Simulation summary

Crystal; Space group; Case; Method; Remark; Optical absorption edge taken at α = 1 μm⁻¹ [eV]
WTiY2O8; C2; gap: HSE06, wavelength: 589, thickness: 500; r2SCAN with independent particles and HSE06's gap, where absorption reaches 1 per μm; by direct transitions alone, 0.36 eV above the indirect gap; 4.74
CoBaO2; P3121; gap: HSE06, wavelength: 589, thickness: 500; r2SCAN+U with independent particles and HSE06's gap, where absorption reaches 1 per μm; 0.73 eV above the gap; 3.49
Cd4TeSe3; Pmm2; gap: HSE06, wavelength: 589, thickness: 500; r2SCAN with independent particles and HSE06's gap, where absorption reaches 1 per μm; -; 1.45
CdBa2S3; Pnma; gap: G0W0, wavelength: 589, thickness: 500; r2SCAN with independent particles and G0W0's gap, where absorption reaches 1 per μm; -; 3.85
wolframite-type ScTaO4; P2/c; gap: HSE06, wavelength: 265, thickness: 500; r2SCAN with independent particles and HSE06's gap, where absorption reaches 1 per μm; -; 5.90
NiMg3O4; Pm-3m; gap: HSE06, wavelength: 589, thickness: 500; r2SCAN+U with independent particles and HSE06's gap, where absorption reaches 1 per μm; by direct transitions alone, 0.40 eV above the indirect gap; 5.48
HfSiO4; I41/amd; gap: HSE06, wavelength: 266, thickness: 500; r2SCAN with independent particles and HSE06's gap, where absorption reaches 1 per μm; by direct transitions alone, 0.39 eV above the indirect gap; 7.63
distrontium cerium oxide; Pbam; gap: HSE06, wavelength: 589, thickness: 500; r2SCAN+U with independent particles and HSE06's gap, where absorption reaches 1 per μm; by direct transitions alone, 0.10 eV above the indirect gap; 4.28
barium zinc oxysulfide; Cmcm; gap: HSE06, wavelength: 589, thickness: 500; r2SCAN with independent particles and HSE06's gap, where absorption reaches 1 per μm; by direct transitions alone, 0.63 eV above the indirect gap; 4.04
AlInO3; P63/mmc; gap: G0W0, wavelength: 589, thickness: 500; r2SCAN with independent particles and G0W0's gap, where absorption reaches 1 per μm; by direct transitions alone, 0.44 eV above the indirect gap; 5.26